First-principles data

ωB97M-V/SMD//B3LYP-D4 with no outer waters run on aqueous species MnO₃(OH)⁻, tetrahedral, doublet finished: lowest Wiberg bond order from Mn to oxo = 1.40, highest Wiberg bond order from Mn to oxo = 1.46, Wiberg bond order from Mn to hydroxide = 0.68